When SrScS2 (R-3m) is calculated with SCAN, the heat of formation is -2.22 eV/atom.
We ran DFT-r2SCAN on CoHfLiGe (F-43m) (remark: without LO-TO splitting) and found that its highest Γ-point phonon frequency is 466 cm-1.